First-principles data

- 3C-carborundum, platinum-for-carbon substitution (Pt_C), +1 charge state with 1 unpaired e⁻, excluding scattering by free carriers: PBEsol (partly with r²SCAN force constants) + T-matrix and Boltzmann transport (remark: the same calculation in r2SCAN missed its lab check on dopants that give free carriers; the defect's scattering is probably a little low; leaves out scattering by the defect's spin or reorientation; from a small supercell, whose images affect the defect strongly; rough, as it relaxed to another structure than r2SCAN's; that move may be an artifact of one k-point; rough, as its distortion may be an artifact of one k-point) κ_lat(300 K) at a defect concentration of 1×10¹⁷ cm⁻³ 480 W/m-K, phonon heat conductivity for 1 × 10¹⁸ defects per cubic centimetre at 300 K 458 W/m-K, phonon contribution to the thermal conductivity at 300 K with 1 × 10¹⁹ defects per cm³ 352 W/m-K, lattice thermal conductivity κL (300 K, 1e20 defects/cm³) 143 W/m-K